First-principles data

| formula | space group | case | theory | magnetic moment of Ag [μB] |
|---|---|---|---|---|
| Ni | Fm-3m | solute Ag on the (111) surface, unreconstructed, with the B step (close-packed, with a triangular microfacet), on the vicinal (332) surface with terraces 11.3 Å wide, one Ag per 7.3 Å of step, with Ag in place of a top-layer Ni atom in the terrace's middle | r2SCAN+rVV10 on rescaled PBEsol geometries | 0.0 |